First-principles data

[DFT (PBEsol)] Co5Mn3 (space group Pmm2, no. 25), +3% biaxial strain in the (001) plane: volume per atom = 10.4 Å³/atom
[HSE06+D3] ordered ScSbSe1.5Te1.5 (space group Pm, no. 6): volume per atom = 28.4 Å³/atom
[PET-OMat-S (machine-learned potential)] Pt2Mg (space group Pnma, no. 62): volume per atom = 15.7 Å³/atom
[r2SCAN meta-GGA] Y2Pd3ZnSi4 (space group P-4m2), +2% biaxial strain in the (001) plane: volume per atom = 17.3 Å³/atom
[r2SCAN meta-GGA] CuNiCo4 (space group P-6, no. 174): volume per atom = 10.8 Å³/atom
[HSE06 hybrid DFT] Al8C2S7O (space group Cm), -1.5% biaxial strain in the (010) plane: volume per atom = 18.2 Å³/atom
[r2SCAN meta-GGA] BiCs4SbO5 (space group Cm, no. 8): volume per atom = 27.9 Å³/atom
[optB88-vdW] Cd3SbBr3 (space group Pm-3m): volume per atom = 29.3 Å³/atom
[DFT (PBEsol)] Al9Cu4Ni2 (space group P-3m1, no. 164): volume per atom = 14.1 Å³/atom
[rVV10] Sn4VTe10 (space group P-3m1, no. 164), -2% uniaxial strain along [11-20]: volume per atom = 31.7 Å³/atom
[rev-vdW-DF2] BiHBrI (space group P3m1, no. 156): volume per atom = 25.9 Å³/atom
[GFN1-xTB (tight binding)] Pb7STe6 (space group C2/m, no. 12), -0.5% biaxial strain in the (001) plane: volume per atom = 28.8 Å³/atom
[PET-OMat-S (machine-learned potential)] Mn3MgSSe3 (space group P3m1, no. 156): volume per atom = 25.4 Å³/atom
[r²SCAN+D3(BJ)] Ge2S2SeTe (space group Pm): volume per atom = 22.9 Å³/atom
[PET-MAD-S 1.6 (machine-learned potential)] Ir6MoNb (space group P-6m2, no. 187), +1.6% uniaxial strain along [1-100]: volume per atom = 14.8 Å³/atom
[DFT-LDA] ZrTeSe4 (space group C2/m, no. 12), -1.5% biaxial strain in the (100) plane: volume per atom = 25.1 Å³/atom
[MACE-MPA-0 (machine-learned potential)] Cu4W3NbTi4 (space group Pmm2, no. 25): volume per atom = 15.1 Å³/atom
[PET-OMAD-S (machine-learned potential)] Pb3MgTeSe3 (space group Pm, no. 6): volume per atom = 28.0 Å³/atom
[r2SCAN meta-GGA] ordered Ba0.5Sr0.5Al2Se2Te2 (space group C222, no. 21): volume per atom = 32.0 Å³/atom
[PET-OMat-S (machine-learned potential)] AlMgY2 (space group P4/mmm, no. 123): volume per atom = 25.3 Å³/atom
[r2SCAN meta-GGA] Cu2AgS2O10 (space group C2/m, no. 12), -1% uniaxial strain along [010]: volume per atom = 11.9 Å³/atom
[PET-OMat-S (machine-learned potential)] AlAg2Ca3 (space group P4/mmm, no. 123): volume per atom = 25.8 Å³/atom
[r2SCAN meta-GGA] AgSbF4 (space group P4/mmm): volume per atom = 14.5 Å³/atom
[DFT (PBEsol)] Ir4RhFe (space group Amm2, no. 38): volume per atom = 13.5 Å³/atom